DFT-r2SCAN gives LaCo9Ga4 [I4/mcm, no. 140] a magnetization of 0.84 T and a spin polarisation P(EF) of -42 %.